PbBaAsI (Pmm2) was studied in revTPSS, where its computed lowest direct bandgap equals 0.943 eV.
Within mBJ, Sn2PbSrO6 (P4/mmm) is found to have a computed lowest direct bandgap of 3.552 eV.